First-principles data

| formula | system | functional | remark | result |
|---|---|---|---|---|
| O-precovered Mo(110) (θ = 0.5 ML, threefold hollows, 2×1 structure) | reaction RuO4 → RuO3* + O*, 1.12 nm² of surface per supercell | RPBE//r²SCAN+rVV10 | r2SCAN+rVV10 missed its lab check on barriers; a higher saddle may lie on the way; includes a rearrangement of the surface; other bonds change too; the adsorbed molecule has a nearly broken bond | Ea from the adsorbed state 0.35 eV |
| H-precovered Si0.25Ge0.75(001)-(2×1), reaction site excepted | reaction Cl* + H* → HCl(g) (recombinative desorption) at the two atoms of one dimer (Si-Cl and Si-H), slab model with a 2.51 nm² lateral cell | RPBE//r²SCAN+rVV10 | r2SCAN+rVV10 missed its lab check on barriers; one random arrangement of the alloy | ΔE‡ 2.38 eV; reverse barrier from the adsorbed products 0.00 eV; overall reaction barrier, maximum energy rise from any state to a subsequent state, including product desorption 2.42 eV |
| otherwise hydrogen-terminated Si(110) surface | reaction Si2H6(g) → Si2H5* + H* (dissociative adsorption; Si2H5 goes to the Ge atom and H to the Si atom) at two bonded surface atoms (bare Si and bare Ge), slab model with a 1.25 nm² lateral cell | HSE06-D3(BJ)//r²SCAN+rVV10 with a CCSD(T) cluster correction | r2SCAN+rVV10 missed its lab check on barriers | activation barrier from the adsorbed state 0.45 eV; relative energy of the transition state (zero = separated reactants) -0.02 eV; reverse barrier 2.22 eV; energetic span δE, max(Ej − Ei) with state j after state i 0.45 eV |
| (110)-oriented silicon in which every top surface atom carries one H atom | etch step (*Si)(*SiH)2Si(OH) + H2O(g) → (*SiH)2Si(OH)2 + *SiH (H2O breaking the Si-Si back bond), simulation box with 1.25 nm² in-plane area | HSE06-D3(BJ)//r²SCAN+rVV10 with a ωB97M-V cluster correction | r2SCAN+rVV10 missed its lab check on barriers | energy barrier from the adsorbed reactants to the transition state 1.47 eV; transition state energy ETS referenced to the free reactants 1.13 eV; reverse barrier 1.67 eV |
| a-SiO2 slab with 4.1 surface OH per nm² | reaction O-H* + Si(OH)(OtBu)3 → O-Si(OH)(OtBu)2* + tBuOH (Si(OH)(OtBu)3 = tris(tert-butoxy)(hydroxy)silane), 1.45 nm² of surface per supercell | rev-vdW-DF2//r²SCAN+rVV10 | r2SCAN+rVV10 missed its lab check on barriers; one patch of a glass that a learned potential made; the slab has a lower form | Ea from the adsorbed state 1.37 eV; ΔETS (vs. separated reactants) -0.08 eV |
| amorphous Si3N4 surface with 4.3 NH2 nm⁻² and 4.3 NH nm⁻² | reaction NH2* + benzaldehyde → N=C7H6* + H2O, 1.16 nm² of surface per supercell | optB88-vdW//r²SCAN+rVV10 | r2SCAN+rVV10 missed its lab check on barriers; its edge-sharing tetrahedra may be unusually reactive; one patch of a glass that a learned potential made; the saddle may be that of another motion; the slab has a lower form | Ea from the adsorbed state 1.64 eV; ΔETS (vs. separated reactants) 0.75 eV |
| bare m-WO3(001) surface | etch step HF(g) → F (on 1 W) + H (on 1 O) (HF splitting its H-F bond, starting over W and O), periodic surface cell, 1.08 nm² in area | HSE06-D3(BJ)//r²SCAN+rVV10 | not checked against measurements | intrinsic activation energy (relative to the adsorbed reactant) 0.60 eV; apparent activation barrier relative to the separated reactants 0.06 eV; reverse barrier 0.26 eV |
| otherwise hydrogen-terminated Ge(110) surface | reaction SiH3Cl(g) → SiH3* + Cl* (dissociative adsorption) at two bonded surface atoms (bare Ge and bare Ge), slab model with a 1.36 nm² lateral cell | HSE06-D3(BJ)//r²SCAN+rVV10 with a CCSD(T) cluster correction | r2SCAN+rVV10 missed its lab check on barriers | activation barrier from the adsorbed state 0.59 eV; relative energy of the transition state (zero = separated reactants) 0.17 eV; reverse barrier 1.86 eV; energetic span δE, max(Ej − Ei) with state j after state i 0.59 eV |
| a-Al2O3 slab with 7.2 surface OH per nm² | reaction OH* + EtSH → SEt* + H2O (EtSH = ethanethiol), 1.11 nm² of surface per supercell | HSE06-D3(BJ)//r²SCAN+rVV10 | r2SCAN+rVV10 missed its lab check on barriers; an unconfirmed saddle; one patch of a glass that a learned potential made; other bonds change too; the slab has a lower form | Ea from the adsorbed state 0.64 eV; ΔETS (vs. separated reactants) -0.25 eV |
| bare (111) face of platinum | reaction Mo(NtBu)2(NMe2)2 → Mo(NtBu)2(NMe2)* + NMe2* (Mo(NtBu)2(NMe2)2 = bis(tert-butylimido)bis(dimethylamido)molybdenum), 1.07 nm² of surface per supercell | RPBE//r²SCAN+rVV10 | r2SCAN+rVV10 missed its lab check on barriers; its electronic state is in doubt; the saddle may be that of another motion | Ea from the adsorbed state 0.34 eV; ΔETS (vs. separated reactants) 1.28 eV |
| hydroxylated w-ZnO(0001) with 5.6 bridging OH nm⁻² | reaction HfCl4 → HfCl3* + Cl*, 1.08 nm² of surface per supercell | optB88-vdW//r²SCAN+rVV10 | r2SCAN+rVV10 missed its lab check on barriers; includes a rearrangement of the surface; the polar slab has an unscreened field | Ea from the adsorbed state 0.47 eV |
| bare (111) face of copper | reaction Si(nPr)(OMe)3 → Si(nPr)(OMe)2* + OMe* (Si(nPr)(OMe)3 = trimethoxy(propyl)silane), 1.48 nm² of surface per supercell | RPBE//r²SCAN+rVV10 | r2SCAN+rVV10 missed its lab check on barriers | Ea from the adsorbed state 1.61 eV; ΔETS (vs. separated reactants) 2.38 eV |
| bare TiN(100) slab | reaction MoOCl4 → MoOCl3* + Cl* at a full inhibitor layer of pyridine (bound by pyridine → C5H4N* + ½ H2; 4.5 per nm²), 1.78 nm² of surface per supercell | rev-vdW-DF2//r²SCAN+rVV10 | not checked against measurements; its electronic state is in doubt; the adsorbed precursor is ionized, so this holds only at about one per cell | Ea from the adsorbed state 0.97 eV |
| 4H-SiC (11-20) surface with the remaining sites H-covered | reaction H(g) + Cl* → HCl(g) (abstraction by a radical) at a surface Si atom, H on an adjacent C, 1.07 nm² surface cell | HSE06-D3(BJ)//r²SCAN+rVV10 | r2SCAN+rVV10 missed its lab check on barriers | activation barrier from the adsorbed state 0.58 eV; relative energy of the transition state (zero = separated reactants) 0.56 eV; reverse barrier from the adsorbed products 0.35 eV; overall reaction barrier, maximum energy rise from any state to a subsequent state, including product desorption 0.58 eV |
| bare W(110) | reaction [C5H14NSi]* + Mo(NtBu)2(NMe2)2 → NMe2* + [C5H14NSi]Mo(NtBu)2(NMe2)* (Mo(NtBu)2(NMe2)2 = bis(tert-butylimido)bis(dimethylamido)molybdenum) at a full inhibitor layer of (dimethylamino)trimethylsilane (bound by SiMe3(NMe2) → SiC5H14N* + ½ H2; 2.0 per nm²), 1.48 nm² cell | optB88-vdW//r²SCAN+rVV10 | not checked against measurements; its electronic state is in doubt | Ea from the adsorbed state 2.26 eV |
| amorphous HfO2 with 6.7 OH per nm² | reaction C2F3O2* + H* → CF3COOH at a full inhibitor layer of CF3COOH (bound by CF3COOH + OH* → C2O2F3* + H2O; 4.2 per nm²), 1.19 nm² cell | optB88-vdW//r²SCAN+rVV10 | r2SCAN+rVV10 missed its lab check on layers' densities and losses; one patch of a glass that a learned potential made | energy barrier to reaction 1.49 eV; energy of reaction to the separated products 1.63 eV |